Simulation summary

rev-vdW-DF2 predicts that the decomposition of adsorbed MoOCl4 to adsorbed MoCl4 and adsorbed O on silicon-terminated tetragonal MoSi2(112) with 12.1 preadsorbed oxygen atoms per square nanometer (slab area 1.24 × 10⁻¹⁴ cm² per cell) (remark: this method missed its lab check on clean surfaces' barriers; the surface itself rearranges; an adsorbed state may be short-lived; it may split as it lands; the layer has a lower arrangement that the search missed; the barrier may be too high, as the path starts above the reactants' lowest state; may include a further rebuilding of the surface) has an intrinsic activation energy of the surface step, from the adsorbed reactant of 2.57 eV.

optB88-vdW//rev-vdW-DF2 predicts that the elementary step cyclo[C(CH3)(SiCl3)CHCHCHCH]* → cyclo[C(CH3)(SiCl2)CHCHCHCH]* + Cl* over Si-terminated PtSi(011) (lattice parameters b < a < c) (remark: the same calculation in rev-vdW-DF2 missed its lab check) has an intrinsic activation energy of the surface step, from the adsorbed reactant of 1.22 eV and a transition-state energy relative to the gas-phase reactant of -0.60 eV.